Simulation summary

| Compound | Symmetry | Method | Remark | Alloy formation enthalpy from the P21/m parent compounds Ge<sub>2</sub>SbSe<sub>3</sub> and Ge<sub>2</sub>SbTe<sub>3</sub> [meV atom⁻¹] |
|---|---|---|---|---|
| Ge2 Sb1 Se1 Te2 | No. 6 | DFT-HSE06 | doubtful: it includes the strain energy of another functional's geometry | 6.205 |